First-principles data

Calculations on orthorhombic CoNi3B2 (space group #42) with r2SCAN yield a heat of formation of -0.24 eV/atom.
Calculations on orthorhombic CuBSeS (space group #24) with r2SCAN yield a heat of formation of -0.31 eV/atom.
With r2SCAN+rVV10, we obtain for triclinic GeTeSe (space group #2) a heat of formation of -0.17 eV/atom.
With r2SCAN, we obtain for orthorhombic Sc2AlN3 (space group #62) a heat of formation of -1.60 eV/atom.
Calculations on hexagonal Ti2Mn3Ga (space group #194) with PBEsol yield a heat of formation of -0.33 eV/atom.
With r2SCAN, we obtain for trigonal KTmAgO2 (space group #143) a heat of formation of -2.42 eV/atom.
Calculations on triclinic Sc2SnSiSe6 (space group #2) with r2SCAN+rVV10 yield a heat of formation of -1.21 eV/atom.
With HSE06, we obtain for LiRuO3 (space group R3c) a heat of formation of -1.30 eV/atom.
With r2SCAN+rVV10, we obtain for monoclinic Ti5Te6 (space group #12) a heat of formation of -0.82 eV/atom.
With r2SCAN+rVV10, we obtain for tetragonal Mn5PtAs2 (space group #115) a heat of formation of -0.43 eV/atom.
Calculations on orthorhombic NiAlO2 (space group #21) with r2SCAN+U yield a heat of formation of -2.03 eV/atom.
With r2SCAN, we obtain for Zr3C2Sb (space group P63/mmc) a heat of formation of -0.95 eV/atom.